cyclo[C(C)CCHCHCHCH]_ad → CCHCHCHCHCC_ad on the (10-15) surface of Ru
functional: r²SCAN+rVV10//rev-vdW-DF2
remark: not checked against measurements
reaction energy for separately adsorbed reactants and products: 0.33 eV

MoO<sub>3</sub>(a) → MoO<sub>2</sub>(a) + O(a) on the Mo(110) facet
functional: r²SCAN+rVV10//rev-vdW-DF2
remark: this method puts whole depositions too far uphill
reaction energy for separately adsorbed reactants and products: -0.90 eV